Calculated properties

| Formula | Symmetry | System | Theory | Remark | Result |
|---|---|---|---|---|---|
| Sc₂GeTe | R3̄m, rhombohedral | Sb-on-Te substitution, on 1 of 7 sublattice sites | HSE06 | - | density of states within about 0.4 eV of the Fermi level 0.170 states/eV per atom |
| TiAl3 | I4/mmm | - | OFR2 | - | density of states within about 0.4 eV of the Fermi level 0.379 states/eV per atom |
| ScCo₂NiC | P4/mmm, tetragonal | neutral Ni vacancy defect, supercell of 30 atoms | PBEsol | - | density of states within about 0.4 eV of the Fermi level 0.595 states/eV per atom |
| Mo₁₂PtGe₃ | Pmmm, orthorhombic | neutral Ge vacancy defect (site 2 of 2), supercell of 32 atoms | PBEsol | - | density of states within about 0.4 eV of the Fermi level 0.579 states/eV per atom |
| Sr₅Au₄Ge | P4/mmm, tetragonal | La-on-Sr substitution (site 3 of 3), on 1 of 20 sublattice sites | r2SCAN | - | density of states within about 0.4 eV of the Fermi level 0.562 states/eV per atom |
| V₇SiAl₄C₄ | Aem2, orthorhombic | well-separated dopants | PBEsol | - | density of states within about 0.4 eV of the Fermi level 0.540 states/eV per atom; interaction energy of the pair (negative for attraction) -0.053 eV |
| yttrium hexaboride | Pm3̄m, cubic | - | OFR2 | - | density of states within about 0.4 eV of the Fermi level 0.121 states/eV per atom |
| Nb₁₀Si₆C | P3̄1m, trigonal | neutral Si on the Nb site (site 1 of 3), supercell of 34 atoms | r2SCAN+D3(BJ) | - | density of states within about 0.4 eV of the Fermi level 0.426 states/eV per atom |
| Co₂Pt₄AuCu | P4mm, tetragonal | - | PBEsol | - | density of states within about 0.4 eV of the Fermi level 0.974 states/eV per atom; spin polarisation near the Fermi level -37.68 %; shear modulus (Hill average) 81.27 GPa; Young's modulus (Hill average) 218.8 GPa; elastic constant C11 406.8 GPa; elastic constant C12 128.7 GPa |
| Ag₂Cu | P4/nmm, tetragonal | - | r2SCAN | - | density of states within about 0.4 eV of the Fermi level 0.276 states/eV per atom |
| La₂Au₄Ga₃Al | C222, orthorhombic | - | r2SCAN | - | density of states within about 0.4 eV of the Fermi level 0.471 states/eV per atom |
| TiV₆Mo₅ | Cmmm, orthorhombic | - | r2SCAN+SOC | - | density of states within about 0.4 eV of the Fermi level 1.070 states/eV per atom |
| TaMoN | P4/nmm | Ag substituting for Mo, 25% Ag | PBEsol | - | density of states within about 0.4 eV of the Fermi level 0.424 states/eV per atom |
| Y₄Pd₃Ge | Pmm2, orthorhombic | neutral Y vacancy defect (next to 4 Ge and 3 Pd), supercell of 32 atoms | r2SCAN+SOC | - | density of states within about 0.4 eV of the Fermi level 0.626 states/eV per atom |
| MnFe₂Si | Fm3̄m, cubic | - | BEEF-vdW | - | density of states within about 0.4 eV of the Fermi level 0.798 states/eV per atom; spin polarisation near the Fermi level 86.70 %; largest spin moment on one atom 2.460 μB |
| AgCu₄F₈ | C2/m, monoclinic | neutral Cu vacancy defect (site 2 of 2), supercell of 26 atoms | BEEF-vdW | doubtful: the average over energy may be far from the value at the Fermi level itself, and can even change the other way | density of states within about 0.4 eV of the Fermi level 0.430 states/eV per atom; spin polarisation near the Fermi level -60.13 % |